Calculated properties

When intermetallic IrPt (P4/nmm, No. 129) (with the lattice vectors of FePt) is calculated with PET-OMat-S (machine-learned potential) (remark: without LO-TO splitting), the ω_max(Γ) is 235 cm⁻¹.